At the DFT (r2SCAN) level, CdO (cadmium monoxide) (Pm-3n, No. 223) shows an a of 6.245 angstrom.